Calculations on TiCuAl₂ in P4/mmm, #123 with PBEsol yield an elastic modulus C13 of 90.17 GPa, an elastic modulus C33 of 188.0 GPa, an elastic modulus C44 of 102.8 GPa, a Poisson's ratio from the Hill-averaged bulk and shear moduli of 0.236, a polycrystalline longitudinal elastic wave velocity vl of 6.964 km s⁻¹ and a transverse acoustic velocity vT in polycrystalline form of 4.094 km s⁻¹.
Calculations on Rb₂Ca₂H₄ClF in I4/mmm, #139 with rVV10 yield an elastic modulus C13 of 12.57 GPa, an elastic modulus C33 of 89.64 GPa, an elastic modulus C44 of 15.63 GPa, a Poisson's ratio from the Hill-averaged bulk and shear moduli of 0.233, a polycrystalline longitudinal elastic wave velocity vl of 4.797 km s⁻¹ and a transverse acoustic velocity vT in polycrystalline form of 2.831 km s⁻¹.
Calculations on ScCuAl₂ in P4/mmm, #123 with PBEsol yield an elastic modulus C13 of 65.29 GPa, an elastic modulus C33 of 156.3 GPa, an elastic modulus C44 of 83.75 GPa, a Poisson's ratio from the Hill-averaged bulk and shear moduli of 0.228, a polycrystalline longitudinal elastic wave velocity vl of 6.606 km s⁻¹ and a transverse acoustic velocity vT in polycrystalline form of 3.921 km s⁻¹.
With HSE06, we obtain for ScRhPt₂ in P4/mmm, #123 an elastic modulus C13 of 162.6 GPa, an elastic modulus C33 of 329.2 GPa, an elastic modulus C44 of 138.5 GPa, a Poisson's ratio from the Hill-averaged bulk and shear moduli of 0.279, a polycrystalline longitudinal elastic wave velocity vl of 5.020 km s⁻¹ and a transverse acoustic velocity vT in polycrystalline form of 2.778 km s⁻¹.
Calculations on RbKMg₂As₂ in P4mm, #99 with PBEsol yield an elastic modulus C13 of 15.48 GPa, an elastic modulus C33 of 36.77 GPa, an elastic modulus C44 of 12.59 GPa, a Poisson's ratio from the Hill-averaged bulk and shear moduli of 0.229, a polycrystalline longitudinal elastic wave velocity vl of 3.944 km s⁻¹ and a transverse acoustic velocity vT in polycrystalline form of 2.339 km s⁻¹.
Calculations on RbLiZnO₂ in P3m1, #156 with PBEsol yield an elastic modulus C13 of 39.36 GPa, an elastic modulus C33 of 155.6 GPa, an elastic modulus C44 of 39.48 GPa, a Poisson's ratio from the Hill-averaged bulk and shear moduli of 0.257, a polycrystalline longitudinal elastic wave velocity vl of 5.239 km s⁻¹ and a transverse acoustic velocity vT in polycrystalline form of 2.995 km s⁻¹.
With r2SCAN, we obtain for EuPtAgGe2 in I-4m2 (remark: not the ground state) an elastic modulus C13 of 78.41 GPa, an elastic modulus C33 of 148.9 GPa, an elastic modulus C44 of 43.06 GPa, a maximum site-projected spin moment of 6.816 μ_B, a Poisson's ratio from the Hill-averaged bulk and shear moduli of 0.328 and a polycrystalline longitudinal elastic wave velocity vl of 3.771 km s⁻¹.
With rVV10, we obtain for VHf₂S₃Se₃ in P3m1, #156 an elastic modulus C13 of 13.21 GPa, an elastic modulus C33 of 43.82 GPa, an elastic modulus C44 of 11.70 GPa, a maximum site-projected spin moment of 1.231 μ_B and a Poisson's ratio from the Hill-averaged bulk and shear moduli of 0.249.
With PBEsol, we obtain for Y₂PdAg in P4/mmm, #123 an elastic modulus C13 of 70.52 GPa, an elastic modulus C33 of 113.0 GPa, an elastic modulus C44 of 32.56 GPa, a direction-averaged Drude plasma frequency of 5.594 eV, an ab-plane unscreened plasma frequency of 5.655 eV and a ħω_p,c of 5.469 eV.
Calculations on ZrAgAl in P-6m2, #187 with BLYP yield an elastic modulus C13 of 69.29 GPa, an elastic modulus C33 of 127.4 GPa, an elastic modulus C44 of 49.94 GPa, a Poisson's ratio from the Hill-averaged bulk and shear moduli of 0.292, a polycrystalline longitudinal elastic wave velocity vl of 4.997 km s⁻¹ and a transverse acoustic velocity vT in polycrystalline form of 2.708 km s⁻¹.
Calculations on ZnH₂CdO₂Cl₂ in P3m1, #156 with LDA yield an elastic modulus C13 of 34.30 GPa, an elastic modulus C33 of 66.75 GPa, an elastic modulus C44 of 10.49 GPa, a Poisson's ratio from the Hill-averaged bulk and shear moduli of 0.370, a polycrystalline longitudinal elastic wave velocity vl of 4.172 km s⁻¹ and a transverse acoustic velocity vT in polycrystalline form of 1.894 km s⁻¹.
With PBEsol, we obtain for VTaCB in P-6m2 an elastic modulus C13 of 74.59 GPa, an elastic modulus C33 of 699.8 GPa, an elastic modulus C44 of 120.7 GPa, a direction-averaged Drude plasma frequency of 3.961 eV, an ab-plane unscreened plasma frequency of 3.313 eV and a ħω_p,c of 5.012 eV.